DFT results

Q: What does r²SCAN+SOC give for p-type carriers in tetragonal MgCu$_2$SiTe$_4$ [I$\bar{4}$2m, tetragonal] (remark: The undoped crystal's own electrons and holes change the coefficient by 10 μV/K or more up to 10¹⁸ per cm³ at 900 K, and the second set's often at heavier doping and lower temperature too. Those values hang on the gap, and on giving electrons and holes the same relaxation time. r2SCAN usually makes a gap too narrow. HSE06 gives these bands a gap of 1.37 eV)?
A: The maximum PF/τ at 300 K is 5.7 ×10¹⁰ W/(m K² s), the maximum PF/τ at 600 K is 22 ×10¹⁰ W/(m K² s) and the maximum PF/τ at 900 K is 43 ×10¹⁰ W/(m K² s).

Q: What does hybrid DFT (HSE06) give for electron carriers in tetragonal double perovskite barium holmium tantalate?
A: The maximum PF/τ at 300 K is 24 ×10¹⁰ W/(m K² s), the maximum PF/τ at 600 K is 64 ×10¹⁰ W/(m K² s) and the maximum PF/τ at 900 K is 100 ×10¹⁰ W/(m K² s).

Task: estimate the HSE06+SOC result for p-type carriers in hexagonal Ca$_3$As$_2$P [P$\bar{6}$2m, hexagonal].
Answer: peak τ-scaled power factor σS²/τ at 300 K under the constraint abs(S) ≥ 100 μV K⁻¹ 3.0 ×10¹⁰ W/(m K² s) and peak τ-scaled power factor σS²/τ at 600 K under the constraint abs(S) ≥ 100 μV K⁻¹ 13 ×10¹⁰ W/(m K² s)

Q: What does HSE06+SOC give for electrons in CdO [Fm-3m]?
A: The maximum PF/τ at 300 K is 1.7 ×10¹⁰ W/(m K² s), the maximum PF/τ at 600 K is 4.6 ×10¹⁰ W/(m K² s) and the maximum PF/τ at 900 K is 8.4 ×10¹⁰ W/(m K² s).

Q: What does r²SCAN+SOC give for electron carriers in monoclinic Ta$_3$InO$_9$ [P2$_1$/m, monoclinic]?
A: The maximum PF/τ at 300 K is 5.0 ×10¹⁰ W/(m K² s), the maximum PF/τ at 600 K is 14 ×10¹⁰ W/(m K² s) and the maximum PF/τ at 900 K is 21 ×10¹⁰ W/(m K² s).

Q: What does r²SCAN+SOC give for electrons in CuCdAlTe3 [Cm]?
A: The maximum PF/τ at 300 K is 10 ×10¹⁰ W/(m K² s), the maximum PF/τ at 600 K is 28 ×10¹⁰ W/(m K² s) and the maximum PF/τ at 900 K is 47 ×10¹⁰ W/(m K² s).

Q: What does HSE06+SOC give for electrons in Al3BN4 [Cm]?
A: The peak τ-scaled power factor σS²/τ at 300 K under the constraint abs(S) ≥ 100 μV K⁻¹ is 5.4 ×10¹⁰ W/(m K² s).

Task: estimate the r²SCAN+SOC result for electron carriers in wurtz-kesterite SnZnLi$_2$S$_4$.
Answer: peak τ-scaled power factor σS²/τ at 300 K under the constraint abs(S) ≥ 100 μV K⁻¹ 2.7 ×10¹⁰ W/(m K² s)

Task: estimate the HSE06+SOC result for p-type carriers in rhombohedral ZnCd$_4$Se$_5$ [R3m, rhombohedral].
Answer: peak τ-scaled power factor σS²/τ at 300 K under the constraint abs(S) ≥ 100 μV K⁻¹ 4.1 ×10¹⁰ W/(m K² s) and peak τ-scaled power factor σS²/τ at 600 K under the constraint abs(S) ≥ 100 μV K⁻¹ 16 ×10¹⁰ W/(m K² s)

Q: What does r²SCAN+SOC give for electron carriers in monoclinic CdCu$_2$GeTe$_3$Se [Cm, monoclinic] (remark: The undoped crystal's own electrons and holes change the coefficient by 10 μV/K or more up to 10¹⁹ per cm³ at 300 K, up to 10¹⁹ at 600 K and up to 10²⁰ at 900 K, and the second set's often at heavier doping and lower temperature too. Those values hang on the gap, and on giving electrons and holes the same relaxation time. r2SCAN usually makes a gap too narrow. HSE06 gives these bands a gap of 0.52 eV)?
A: The peak τ-scaled power factor σS²/τ at 300 K under the constraint abs(S) ≥ 100 μV K⁻¹ is 2.2 ×10¹⁰ W/(m K² s) and the peak τ-scaled power factor σS²/τ at 600 K under the constraint abs(S) ≥ 100 μV K⁻¹ is 9.2 ×10¹⁰ W/(m K² s).

Task: estimate the HSE06+SOC result for electron carriers in hexagonal lanthanum oxysulphide.
Answer: maximum PF/τ at 300 K 12 ×10¹⁰ W/(m K² s), maximum PF/τ at 600 K 34 ×10¹⁰ W/(m K² s) and maximum PF/τ at 900 K 52 ×10¹⁰ W/(m K² s)

Task: estimate the r²SCAN+SOC result for electron carriers in trigonal Sm$_2$O$_2$Se [P$\bar{3}$m1, trigonal].
Answer: maximum PF/τ at 300 K 6.5 ×10¹⁰ W/(m K² s), maximum PF/τ at 600 K 18 ×10¹⁰ W/(m K² s) and maximum PF/τ at 900 K 31 ×10¹⁰ W/(m K² s)